vapor-phase NH$_3$ addition to RuO$_4$ producing RuO$_3$(NH$_2$)(OH) | ωB97X-D3(BJ) (remark: a species has a lower, rearranged form) | reaction entropy ΔS$_r$ (298 K, 1 bar): -124.4 J/(mol K) | ZPE contribution to the enthalpy of reaction: 7.9 kJ/mol
gas-phase reaction TiCl4 + Si(CH3)(OSiH3)3 → Ti(CH3)Cl3 + SiCl(OSiH3)3, second reactant: a molecular model of a methyl; surface modeled: a low-k organosilicate | ωB97X-D3(BJ) | reaction entropy ΔS$_r$ (298 K, 1 bar): 40.7 J/(mol K) | ZPE contribution to the enthalpy of reaction: -5.8 kJ/mol
the gas-phase ligand exchange Al(C2H5)3 + BH3 → AlH(C2H5)2 + BH2CH2CH3 | ωB97X-D3(BJ) | reaction entropy ΔS$_r$ (298 K, 1 bar): 37.1 J/(mol K) | ZPE contribution to the enthalpy of reaction: 1.6 kJ/mol
formation of SiH$_2$Cl and HCl from SiH$_2$Cl$_2$ and a free H atom via gas-phase abstraction | ωB97X-D3(BJ) | reaction entropy ΔS$_r$ (298 K, 1 bar): 47.7 J/(mol K) | ZPE contribution to the enthalpy of reaction: 7.3 kJ/mol
gas-phase oxidative addition of HCl to Pt(CH$_3$)$_2$ to form PtH(CH$_3$)$_2$Cl | ωB97X-D3(BJ) | reaction entropy ΔS$_r$ (298 K, 1 bar): -132.0 J/(mol K) | ZPE contribution to the enthalpy of reaction: 12.8 kJ/mol
H$_2$O oxidative addition at the (acac)Ir fragment to form (acac)IrH(OH) in the gas phase, acac: acetylacetonate | ωB97X-D3(BJ) | reaction entropy ΔS$_r$ (298 K, 1 bar): -142.1 J/(mol K) | ZPE contribution to the enthalpy of reaction: 1.7 kJ/mol
the gas-phase addition WO2Cl2 + NH3 → W(NH2O)(OH)Cl2 | ωB97X-D3(BJ) | reaction entropy ΔS$_r$ (298 K, 1 bar): -128.3 J/(mol K) | ZPE contribution to the enthalpy of reaction: 12.0 kJ/mol
gas-phase ligand exchange Rh(acac)3 + BH3 → RhH(acac)2 + BH2OC(CH3)(CHC(CH3)(O)), acac: acetylacetonate | ωB97X-D3(BJ) | reaction entropy ΔS$_r$ (298 K, 1 bar): 45.1 J/(mol K) | ZPE contribution to the enthalpy of reaction: 12.0 kJ/mol
gas-phase protolysis WH2Cp2 + HCl → WH2CpCl + CpH | ωB97X-D3(BJ) | reaction entropy ΔS$_r$ (298 K, 1 bar): 57.4 J/(mol K) | ZPE contribution to the enthalpy of reaction: 3.7 kJ/mol
SnCl$_4$ + SiHCl$_3$ → Sn(SiCl$_3$)Cl$_3$ + HCl (silylation, gas phase) | ωB97X-D3(BJ) | reaction entropy ΔS$_r$ (298 K, 1 bar): -7.4 J/(mol K) | ZPE contribution to the enthalpy of reaction: -6.4 kJ/mol
gas-phase protolysis Ir(acac)(CO)2 + H2O2 → Ir(OOH)(CO)2 + Hacac, Hacac: acetylacetone (enol), acac: acetylacetonate | ωB97X-D3(BJ) | reaction entropy ΔS$_r$ (298 K, 1 bar): 28.9 J/(mol K) | ZPE contribution to the enthalpy of reaction: 1.8 kJ/mol
gas-phase abstraction Ir(acac)(cod) + H → Ir(CH3C(O)CHC(CH2)O)(cod) + H2, acac: acetylacetonate, cod: 1,5-cyclooctadiene | ωB97X-D3(BJ) | reaction entropy ΔS$_r$ (298 K, 1 bar): 18.2 J/(mol K) | ZPE contribution to the enthalpy of reaction: -8.5 kJ/mol
gas-phase proton-transfer reaction TaCl$_5$ + N$_2$H$_4$ → Ta(NH$_2$NH)Cl$_4$ + HCl | ωB97X-D3(BJ) | reaction entropy ΔS$_r$ (298 K, 1 bar): -22.1 J/(mol K) | ZPE contribution to the enthalpy of reaction: -9.1 kJ/mol
gas-phase ligand-exchange reaction RhCl(CO)$_2$ + AlI$_3$ → RhI(CO)$_2$ + AlClI$_2$ | ωB97X-D3(BJ) | reaction entropy ΔS$_r$ (298 K, 1 bar): 9.5 J/(mol K) | ZPE contribution to the enthalpy of reaction: -0.1 kJ/mol
gas-phase ligand substitution of HfCl$_4$ with SiH$_3$N(CH$_3$)$_2$, giving Hf(N(CH$_3$)$_2$)Cl$_3$ and releasing SiH$_3$Cl | ωB97X-D3(BJ) | reaction entropy ΔS$_r$ (298 K, 1 bar): 3.6 J/(mol K) | ZPE contribution to the enthalpy of reaction: -1.2 kJ/mol
the gas-phase ligand exchange Mo(N(CH3)2)4 + SiH2Cl2 → Mo(N(CH3)2)3Cl + SiH2ClN(CH3)2 | ωB97X-D3(BJ) | reaction entropy ΔS$_r$ (298 K, 1 bar): 25.0 J/(mol K) | ZPE contribution to the enthalpy of reaction: 4.0 kJ/mol